[HSE06 on r2SCAN geometries] non-crystalline InGaZnO₄, O atom (bonded to 1 In, 1 Ga and 1 Zn; 3.93 Å from the defect) at an O vacancy holding one H (charge +1; as H on metal; the missing O was bonded to 3 In and 1 Zn; nearest metals Zn at 1.8 Å, In at 2.1 Å, In at 2.4 Å, In at 2.5 Å and Ga at 3.6 Å) (remark: such values missed their lab check; a learned potential made the glass): C_Q (e²qQ/h) of ¹⁷O = 4.71 MHz